Calculations on the reaction Rh(MeCp)* → Rh* + (MeCp)* on Rh(100) with rev-vdW-DF2 yield a transition-state Rh–C bond length for the bond being broken of 3.10 Å, a transition-state imaginary-mode wavenumber with immobile slab atoms, sign dropped of 41 cm^-1, a net charge on the adsorbate at the saddle point (Bader partitioning) of -0.20 e and a zero-point energy contribution to the forward activation barrier of -0.01 eV.